Computed values

| crystal | system | theory | remark | result |
|---|---|---|---|---|
| Ru(0001) with one hcp-bound O atom per four top-layer Ru atoms (2×2 periodicity) | O atom (in O2Ru; bonded to Ru) of reacted RuO4 (split into O2Ru (on Ru) and 2 × O (on Ru)), adsorbate coverage of 0.99 per nm² | PBEsol ΔSCF on r2SCAN+rVV10 geometries | its lab check passed, but had no case like this; other products may be lower | O 1s binding energy (referenced to the Fermi level, calibrated to one measured line) 529.69 eV |
| SiO2(101) (α-cristobalite, single SiOH: 4.9 nm⁻²) | surface O atom (bonded to H and Si, and to Ge of the adsorbate; donating an H bond to O; level with the adsorbate-free surface's top heavy atom) beside intact adsorbed GeF4, adsorbate coverage of 0.61 per nm² | r2SCAN ΔSCF on r2SCAN+rVV10 geometries | its lab check passed, but had no case like this; at best metastable, as a reacted form is lower | binding energy Eb of the oxygen 1s level with respect to the vacuum level of the surface without adsorbates (calibrated to one measured line) 539.58 eV; O 1s relative binding energy (substrate line set to zero) 1.61 eV; initial-state contribution to the O 1s core-level shift relative to the substrate peak 1.35 eV; O 1s final-state shift vs. the substrate line 0.26 eV |
| pristine α-Al2O3(0001) | surface O atom (bonded to 2 Al, and to Si of the adsorbate; 0.2 Å above the adsorbate-free surface's top heavy atom) beside reacted SiH3(NiPr2) (split into C6H16NSi (on Al and O) and H (on Al)), adsorbate coverage of 0.73 per nm² | HSE06 ΔSCF on r2SCAN+rVV10 geometries | its lab check passed, but had no case like this; other products may be lower | binding energy Eb of the oxygen 1s level with respect to the vacuum level of the surface without adsorbates (calibrated to one measured line) 537.20 eV; O 1s relative binding energy (substrate line set to zero) 1.96 eV |
| GaN(0001) with its top Ga layer fully capped by OH and H2O in a 3:1 ratio | surface O atom (bonded to H and Ga; accepting an H bond from O; 0.1 Å below the adsorbate-free surface's top heavy atom) beside the adsorbed product of the step O-H* + HfCl4 → O-HfCl3* + HCl, adsorbate coverage of 0.95 per nm² | r2SCAN ΔSCF on r2SCAN+rVV10 geometries | its lab check passed, but had no case like this; the slab has an unscreened polarization field; the surface is metastable, as it has a lower form; the slab's own field lowers the top's lines by roughly 0.2 eV against the substrate's; the product may have lower forms | binding energy Eb of the oxygen 1s level with respect to the vacuum level of the surface without adsorbates (calibrated to one measured line) 536.08 eV |